Task: estimate the DFT (r2SCAN) result for α-Bi2O3 (space group P21/c) (-1.5% biaxial strain in the (010) plane) (remark: doubtful).
Answer: effective mass of electrons 0.55 m_e